DFT results

1T-palladium ditelluride, (11-20) face, slab thickness = 10.1 Å; DFT (PBEsol); WF: 4.78 eV
sodium bismuth fluoride (R-3m), (11-20) face, slab thickness = 8.2 Å; DFT (PBE); ionization potential (IP): 6.64 eV
Ti4GeSi7 (C2); DFT (PBE); a: 4.840 angstrom; b: 8.299 angstrom; c-axis length: 8.604 angstrom; lattice parameter β (conventional cell): 90.03 degrees
Hf2Rb2O5 (P4/mmm), neutral Rb vacancy defect (20-fold site), 36-atom simulation cell; DFT (PBEsol); average outward relaxation of the first-neighbor shell around the defect: 0.000 angstrom; maximum displacement of a host atom from its unrelaxed position: 0.095 angstrom
TaSiC2 (R3m), neutral C-on-Si antisite, 28-atom supercell, referenced to the pure elements; DFT (PBEsol); defect formation energy: 4.24 eV
manganese phosphorus triselenide (R-3), isolated sheet, 1L; rev-vdW-DF2 (remark: not the ground state); WF: 5.03 eV
PtPd (I41/amd), (110) surface, 7.0 Å film; DFT (PBE); average nearest-neighbor distance ⟨dNN⟩: 2.674 angstrom; film thickness (nucleus to nucleus): 5.507 angstrom; shortest interatomic contact: 2.635 angstrom
PtZrGe2 (Pmma); MACE-MPA-0 (machine-learned potential); Debye temperature (elastic): 278.0 K